Simulation summary

Pb2Pd (space group I4/mcm) by DFT (PBEsol) -> electronic DOS in a window of about ±0.4 eV centered on the Fermi energy 0.453 states/eV per atom
AsRbSe2Sr3 (space group P4/mmm) by DFT (PBEsol) -> electronic DOS in a window of about ±0.4 eV centered on the Fermi energy 0.284 states/eV per atom
MoNb2Si8Ti (space group C222), Ge-on-Si substitution (GeSi) (next to 1 Mo, 3 Nb, 9 Si and 1 Ti), 1 in 16 by rev-vdW-DF2 -> electronic DOS in a window of about ±0.4 eV centered on the Fermi energy 0.369 states/eV per atom
S2Se2VW, Fe-on-W substitution (Fe_W) in a sheet, 16.7% Fe by DFT (PBEsol) (remark: doubtful) -> electronic DOS in a window of about ±0.4 eV centered on the Fermi energy 0.398 states/eV per atom
Ag3Cu3Sn2 (space group Pm), neutral antisite Sn on the Ag sublattice (SnAg) (site 1 of 3), 32-atom cell by DFT (PBE) -> electronic DOS in a window of about ±0.4 eV centered on the Fermi energy 0.251 states/eV per atom
V2W2MoC3N2 (space group Cm), S substituting for C (next to 2 Mo, 1 V and 3 W), 16.7% S by DFT-LDA -> electronic DOS in a window of about ±0.4 eV centered on the Fermi energy 0.251 states/eV per atom
CHf3N2 (space group P-3m1), neutral vacancy on the Hf sublattice (VHf) (next to 6 N), 24-atom cell by vdW-DF-cx -> electronic DOS in a window of about ±0.4 eV centered on the Fermi energy 0.168 states/eV per atom
C2HfZr (space group R-3m), neutral Hf self-interstitial (Hf_i), 28-atom cell by DFT (PBE) -> electronic DOS in a window of about ±0.4 eV centered on the Fermi energy 0.243 states/eV per atom
AuCu5Sn2 (space group Amm2), Pb-on-Sn substitution (PbSn) (site 2 of 2), 25% Pb by r2SCAN meta-GGA -> electronic DOS in a window of about ±0.4 eV centered on the Fermi energy 0.269 states/eV per atom
Cu6P5Sr2 (space group I4/mmm), As-on-P substitution (AsP) (site 3 of 3), 20% As by TPSS -> electronic DOS in a window of about ±0.4 eV centered on the Fermi energy 0.240 states/eV per atom
BaPPt (space group P213), K-on-Ba substitution (KBa), 25% K by WC (remark: doubtful: the average over energy may be far from the value at the Fermi level itself, and can even change the other way) -> electronic DOS in a window of about ±0.4 eV centered on the Fermi energy 0.391 states/eV per atom
rock-salt AsLa (space group Fm-3m) by DFT (PBEsol) (remark: doubtful) -> electronic DOS in a window of about ±0.4 eV centered on the Fermi energy 0.138 states/eV per atom
AgS3Ta (space group Cmcm), Nb-on-Ta substitution (NbTa), 1 in 6 by r²SCAN+rVV10 -> electronic DOS in a window of about ±0.4 eV centered on the Fermi energy 0.046 states/eV per atom
MoSi6W2 (space group C2/m), Bi-on-Si substitution (BiSi) (next to 2 Mo, 5 Si and 3 W), 1 in 30 by r²SCAN+rVV10 -> electronic DOS in a window of about ±0.4 eV centered on the Fermi energy 0.117 states/eV per atom
FeMnNi5Pd (space group Amm2) by PW91 -> electronic DOS in a window of about ±0.4 eV centered on the Fermi energy 0.803 states/eV per atom, spin polarization near E_F -30.04 %, largest local magnetic moment (spin contribution) 3.356 Bohr magnetons
Y2PCl3 (space group P4/mmm) by DFT (PBEsol) (remark: doubtful) -> electronic DOS in a window of about ±0.4 eV centered on the Fermi energy 0.223 states/eV per atom